First-principles data

[vdW-DF-cx] CsK2RhO2 in #139, +1% (001) biaxial strain: maximum spin magnetic moment on a single atom = 1.268 Bohr magnetons
[PBEsol+SOC] HgMn3Se3Te in #156 (remark: not the ground state): maximum spin magnetic moment on a single atom = 4.377 Bohr magnetons, maximum absolute local orbital moment = 0.010 Bohr magnetons